RbPb2Nb3O10 (P4/mmm): calculated and measured properties

### Band gap
| source | value | notes |
|---|---|---|
| HSE06 hybrid DFT | 2.47 eV | calculated |
| r2SCAN meta-GGA | 1.82 eV | calculated |
| measured | 2.6 eV | - |